Simulation summary

amorphous InGaZnO4, O atom (bonded to 2 Ga and 1 Zn; 2.88 Å from the defect) at an O vacancy holding two H (charge 0; as two H on metals; the missing O was bonded to 2 Ga and 1 Zn; nearest metals Ga at 1.7 Å, Ga at 1.9 Å, Zn at 2.0 Å, Zn at 3.8 Å and In at 3.9 Å) by r2SCAN (remark: not checked against measurements; a learned potential made the glass; with the core hole its sign may differ) → initial-state chemical shift of the O 1s binding energy from its mean in the defect-free film 0.55 eV, defect-induced initial-state shift in the O 1s binding energy of the same atom -0.14 eV
amorphous SiC:H dielectric whose H atomic fraction is 42% (represented by Si$_{40}$C$_{44}$H$_{60}$), reaction Si-Si + H2O → Si-OH + H-Si of one molecule with one Si-Si bond, at one 2.4 Å bond picked for a low transition state, with the attacked Si bonded to 3 C and 1 Si, and the leaving Si to 3 C and 1 Si at angles of 96°, 101° and 118° to the bond by rev-vdW-DF2 on r2SCAN+rVV10 geometries (remark: not checked against measurements; the glass is a bond-switching model) → reactant complex energy with respect to the isolated molecule and the empty glass -0.38 eV
gas-phase dissociative ionization e⁻ + VCl3(SMe) → VCl3 + SMe⁺ + 2 e⁻ by PBE0-D3(BJ)//ωB97X-D3(BJ) (remark: not checked against measurements) → thermochemical threshold at 0 K 11.35 eV
F⁻-induced Si–O bond scission in the SiO$_{2}$ model cluster Si(OH)F$_{2}$-OSiH$_{3}$ in water, 1 further explicit water, etchant at 1 mol/L, associative path by B3LYP-D4/C-PCM (remark: this method missed its lab check; with so few waters the separated reactants lie too high, so the etchant seems too reactive) → ΔG at 25 °C from the lower to the upper of the two points defining the ωB97M-V barrier 80.0 kJ/mol
elementary step SiH$_{2}$CH$_{2}$CHCH$_{2}$* → CH$_{2}$CHCH$_{2}$* + SiH$_{2}$* on NiSi(111) with mixed Ni/Si termination by harmonic transition-state theory on optB88-vdW//rev-vdW-DF2 (remark: the same calculation in rev-vdW-DF2 missed its lab check on barriers) → lg(k$_{fwd}$/s⁻¹) at 200 °C 1.4, lg(k$_{fwd}$/s⁻¹) at 300 °C 3.3, lg(k$_{fwd}$/s⁻¹) at 400 °C 4.6, lg(k$_{rev}$/s⁻¹) at 300 °C, site-normalised, unit coverages -1.0
gaseous ZnMe2(OMe2), name: (dimethyl ether)dimethylzinc by ωB97X-D3(BJ) → distance between the central Zn atom and a coordinating C atom 1.963 angstrom, Zn–O distance 2.349 angstrom, angle subtended at Zn by two C atoms 164 degrees, bond angle ∠(C–Zn–O) 98 degrees
rearranged form of bare C54-TiSi2(001), after adsorbing 15.3 H per nm², removal of one surface atom as Ti(g), 1.57 nm² cell by r2SCAN+rVV10 (remark: not checked against measurements; a rebuilt layer, which a real surface needn't reach; an upper bound) → energy required for removal at the least strongly held site found, any ligands being taken from the surface 6.86 eV
bixbyite In$_{2}$O$_{3}$ (Ia$\bar{3}$), Ni$_{i}$ by r2SCAN with HSE06 band edges (remark: a lower state may be missing; less sure for a partly filled d or f shell; a charge may not be stable; an unsure finite-size correction; the carriers may be the host's own; the host's gap may be too narrow) → transition level (+4/+3) above E$_{v}$ 0.18 eV, transition level (+4/+3) below E$_{c}$ 2.42 eV, triple donor level (+3/+2) above E$_{v}$ 0.22 eV, triple donor level (+3/+2) below E$_{c}$ 2.39 eV
aqueous half-reaction [Au(H2O)4]³⁺ + 2 e⁻ ⇌ [Au(H2O)2]⁺ + 2 H2O by r2SCAN-D4/SMD//B3LYP-D4 with no outer waters and a literature proton hydration energy (remark: the same calculation in ωB97M-V/SMD missed its lab check; the method's mean absolute error on like measurements is 0.26 V) → standard reduction potential vs. SHE 2.05 V
gaseous PH2(SH), name: (sulfanyl)phosphine by binary-encounter-Bethe (BEB) theory on Hartree-Fock orbitals with an ωB97M-V threshold (remark: not checked against measurements) → total ionization cross section at an incident electron energy of 70 eV 8.51 Å², total ionization cross section at an incident electron energy of 100 eV 7.90 Å², total ionization cross section at an incident electron energy of 200 eV 5.84 Å², total ionization cross section at an incident electron energy of 500 eV 3.24 Å², total ionization cross section at an incident electron energy of 1000 eV 1.91 Å²
SiOCH model surface of methylated a-SiO$_{2}$ (2.8 Si-CH$_{3}$/nm², 1.4 OH/nm²), reaction OH* + PhPO3H2 → C6H6O3P* + H2O (PhPO3H2 = phenylphosphonic acid), 1.45 nm² cell, gas at 10 Pa by transition-state theory on ωB97M-V//r2SCAN+rVV10 (remark: r2SCAN+rVV10 missed its lab check on sticking probabilities; one patch of a glass that a learned potential made; the slab may have a lower form) → log10(net TOF / s⁻¹) at 150 °C, without competing reactions -10.3, log10(net TOF / s⁻¹) at 250 °C, without competing reactions -7.5, log10(net TOF / s⁻¹) at 350 °C, without competing reactions -6.6, log10(net TOF / s⁻¹) at 450 °C, without competing reactions -6.0
single gas-phase pair of neutral Be and Xe atoms, lowest electronic state found, relative to the separate atoms by scalar-relativistic r2SCAN (remark: not checked against measurements) → two-body interaction energy at 1.5 Å separation 10.95 eV, two-body interaction energy at 1.6 Å separation 7.930 eV, two-body interaction energy at 1.8 Å separation 4.362 eV, two-body interaction energy at 2 Å separation 2.556 eV, two-body interaction energy at 2.2 Å separation 1.564 eV, two-body interaction energy at 2.4 Å separation 0.975 eV
gaseous SiH3I⁻, doublet, anion of: iodosilane by ωB97X-D3(BJ) → charge on the Si atom from Hirshfeld population analysis (HPA) -0.04 e, minimum Hirshfeld atomic charge q(H) -0.14 e, most positive H net atomic charge by Hirshfeld partitioning -0.12 e, charge on the I atom from Hirshfeld population analysis (HPA) -0.58 e, Hirshfeld spin on Si 0.60, minimum H atomic spin population (Hirshfeld) 0.02
O-vacancy defect near the interface of an amorphous Al$_{2}$O$_{3}$ film on amorphous SiO$_{2}$, 5.2 Å into the amorphous Al2O3 from interface 1, at a site bonded to 4 Al by r2SCAN (remark: one site in one model; one charge is only metastable; the glass itself may hold the carrier; the same calculation in HSE06 missed its lab check) → 0/-1 CTL referenced to the VBM of amorphous Al$_{2}$O$_{3}$ 4.41 eV
elementary step CH$_{3}$N* + * → CH$_{3}$* + N* on W(110) by RPBE//rev-vdW-DF2 → intrinsic activation energy of the surface step, from the adsorbed reactant 1.63 eV
Pt(CH2)(CH3)(CO)2 adsorbed on Si-terminated PtSi(011) (axes b < a < c) by r2SCAN+rVV10//rev-vdW-DF2 (remark: the same calculation in rev-vdW-DF2 missed its lab check) → energy of formation from Pt(s), CH$_{4}$(g), H$_{2}$O(g) and H$_{2}$(g) 5.07 eV
breaking of the Sn-O bond by HCl(aq) in tin silicate modeled as the cluster Sn(OH)$_{3}$-OSi(OH)$_{3}$, 3 further explicit waters, etchant at 1 mol/L, its parts already together, a path on which the metal first binds the new group by LC-ωPBE-D3(BJ)/SMD//B3LYP-D4 (remark: this method missed its lab check; the metal has fewer neighbors than in many solids, so may react far more easily than its film; the metal may hold too few waters; ωB97M-V's barriers on metals are below measured ones; forms with a further bridge, which can be much lower, were left out) → maximum Gibbs energy rise from the reactants or any minimum to a later transition state at 25 °C 50.1 kJ/mol, log10(k$_{Eyring}$/s⁻¹) per bond at 25 °C with 1 mol/L pre-associated etchant 4.0
hydroxylated monoclinic HfO$_{2}$($\bar{1}$11) surface (2.3 terminal OH/nm², 2.3 bridging OH/nm²), N atom (in C2H7HfNO; bonded to 2 C and Hf, and to Hf of the surface) of the adsorbed product of the step (O)2Hf(NMe2)2* + H2O → (O)2Hf(NMe2)(OH)* + HNMe2 (earlier: Hf(NMe2)4 binds at O-H and loses NMe2 as HNMe2, then the grafted group loses NMe2 as HNMe2 to another O-H), coverage 0.76 per nm² by r2SCAN on r2SCAN+rVV10 geometries (remark: the product may have lower forms) → net Bader charge of the nitrogen atom in the ground state -1.31 e, q$_{Bader}$(N) with the core hole (hole charge included) -1.22 e, increase in the adsorbate's Bader electron population with the core hole (an overestimate of the charge transfer) 0.27
Ir(cyclo[CH2CHCHCHCHCH])(EtCp) adsorbed on Ir(111) by rev-vdW-DF2 (remark: this method missed its lab check) → formation energy E$_{f}$ with respect to solid iridium and gaseous CH$_{4}$ and H$_{2}$ 10.73 eV
Zr (P6$_{3}$/mmc), Mo substituting for Zr at the I2 intrinsic stacking fault on (0001) by RPBE on r2SCAN geometries (remark: not checked against measurements; a lower structure may be missing) → E$_{seg}$ at the site nearest the fault plane, negative for binding -0.100 eV, minimum segregation energy among sites near the fault, negative if attractive -0.174 eV
elementary step MoO$_{2}$(C$_{2}$H$_{5}$)Br* + * → MoO$_{2}$(C$_{2}$H$_{4}$)Br* + H* on Mo(110) by optB88-vdW//rev-vdW-DF2 (remark: this method puts whole depositions too far uphill) → Δ$_{r}$E for separately adsorbed species -0.51 eV
interstitial Mg in amorphous Si$_{2}$N$_{2}$O, charge +1, Fermi level at mid-gap, mean over cells' lowest sites by DD-PBE0 on r2SCAN geometries (remark: not checked against measurements; a learned potential made the glass; the guest binds to a flaw of the glass in some cells; charge or spin leaves the guest in some cells) → dissolution energy with respect to a free Mg atom -1.69 eV
O_i point defect near the interface of a-HfO$_{2}$ on a-InGaZnO$_{4}$, 1.8 Å into the amorphous HfO2 from interface 1, bonded to 3 Hf at charge +2, bonded to 1 Ga + 2 Hf + 1 In at charge -2, Fermi level at the VBM of amorphous InGaZnO4, against O2 molecules by r2SCAN (remark: one site in one model; its depth differs with its charge; not checked against measurements) → defect formation energy E$_{f}$ for q = -2 2.69 eV
Ni_Pt point defect in suspended monolayer 1T-PtSe$_{2}$ by dielectric-dependent range-separated hybrid r2SCAN (remark: such values missed their lab check) → acceptor level (0/−1) above E$_{v}$ 1.80 eV, acceptor level (0/−1) below E$_{c}$ 0.67 eV, charge-state transition energy E(0/-1) on the absolute vacuum scale -4.64 eV, double acceptor level (−1/−2) above E$_{v}$ 2.63 eV, double acceptor level (−1/−2) below E$_{c}$ -0.16 eV, charge-state transition energy E(-1/-2) on the absolute vacuum scale -3.81 eV